compound	space group	functional	length of lattice vector a [Å]	lattice parameter c [Å]	volumetric mass density [g/cc]	average nearest-neighbor distance [Å]	shortest interatomic distance [Å]
K3Na3Bi2	P3m1	DFT-HSE06	5.660	10.87	3.327	3.403	3.268